monoclinic Pt$_3$Si, biaxial ε$_∥$ = +0.75%, (001) plane by HSE06 → calculated energy band gap 0.0 eV
Ge1 Ir2 Si1 Ti2 (P2$_1$/m, No. 11), under 8 GPa pressure by HSE06 → calculated energy band gap 0.0 eV
Pb3 S1 Te4 Zn2 (R3m, No. 160), under 6 GPa pressure by HSE06 → calculated energy band gap 0.0 eV
C$_{16}$H$_{12}$N$_2$O$_8$PtS$_4$ (P$\bar{1}$, No. 2) by rVV10 → calculated energy band gap 0.9 eV
Cd2 Se3 Te2 Zn3 (R3m, No. 160), under 1 GPa pressure by r2SCAN → calculated energy band gap 0.4 eV
Nb1 O6 Pb2 Y1 (C2/m, No. 12) by M06-SX → calculated energy band gap 3.3 eV
Mg2 O4 Ti1 (Imma, No. 74), biaxial ε$_∥$ = -0.8%, (010) plane by HSE06 → calculated energy band gap 5.2 eV
Ca2Sr2SiGe (P-4m2) by M06 → calculated energy band gap 1.7 eV
Y4Ag3Zn (P4/mmm) by HSE06 → calculated energy band gap 0.0 eV
Ge1 Sb2 Te4 (I$\bar{4}$m2, No. 119) by GAM → calculated energy band gap 0.0 eV
MnCdS2 (P-4m2), on the lattice of MnCoS2 by r2SCAN+rVV10 → calculated energy band gap 0.0 eV; vs lab value: unstrained Mn0.5Cd0.5S (alloy): optical gap 2.24 eV (powder, direct-gap plot, (αhν)^2, diffuse reflectance Tauc plot)
C24 Cl16 N2 (P2$_1$/c, No. 14) by HSE06+D3(BJ) → calculated energy band gap 2.1 eV